Simulation summary

compound, system, functional, remark, a-axis lattice parameter [Å], c lattice parameter [Å]
layered hexagonal (held flat) BeO with Zn on 33.3% of the cation sites, "stress-free, one quasi-random Be32Zn16O48 cell", r²SCAN+rVV10, not checked against measurements, 2.899, 4.933